DFT results

Ni4Sb3Te2 [#187]
functional: DFT-r2SCAN
bulk modulus B: 49 GPa

Co3Ru [#187]
functional: PBEsol+DMFT at 600 K with a fixed double counting, paramagnetic
gap in the paramagnetic DMFT spectral function: 0.0 eV
m*/m_DFT from DMFT: 1.90
DMFT-calculated electronic heat capacity coefficient per f.u.: 49.6 mJ/(mol K²)
largest instantaneous local magnetic moment along one axis from DMFT: 1.63 μ_B
long-time μ_loc (DMFT): 0.80 μ_B

Ti2O3(SO4) [#140]
functional: r²SCAN+rVV10
E_form: -2.39 eV atom⁻¹

SnNbF6 [#64]
functional: HSE06+D3
total magnetic moment per atom: 0.00 μ_B/atom

Nb3NiSi2 [#62]
functional: DFT-r2SCAN
ρ_calc: 7.30 g/cm3
energy relative to competing phases: 3 meV atom⁻¹
atomisation energy per atom: 6.26 eV atom⁻¹
total DOS at the Fermi energy: 0.39 per eV per atom

GeVO3 [#148]
functional: r²SCAN linear response, Monte Carlo
Néel point calculated by the linear-response method: 435 K

VNi6Al [#123], compare: mixture
functional: BEEF-vdW against the same mixture
BEEF-vdW decomposition energy ΔEd (compound minus competing-phase mixture): -10 meV atom⁻¹

RbFe5Ti5F36 [#10]
functional: r²SCAN+U
remark: the magnetic order is undecided
maximum atomic magnetic moment μ_max: 4.08 μ_B
magnetisation μ0M: 0.08 T
min(E_non-FM) − EFM: -45.1 meV per magnetic atom

SrRh2Ge4 [#14]
functional: DFT-r2SCAN
average volume per atom: 18.7 Å3/atom

Pt2MnAl [#139]
functional: DFT-r2SCAN
ρ_calc: 13.37 g/cm3
energy relative to competing phases: 54 meV atom⁻¹
atomisation energy per atom: 5.43 eV atom⁻¹
total DOS at the Fermi energy: 0.26 per eV per atom

Sn3Se7 [#2]
functional: r²SCAN+rVV10
E_form: -0.38 eV atom⁻¹

Zn3As2 [#137]
functional: r²SCAN+rVV10
E_form: -0.19 eV atom⁻¹
experiment: Zn3As2 (phase not stated): formation enthalpy -133.9 kJ/mol (298 K)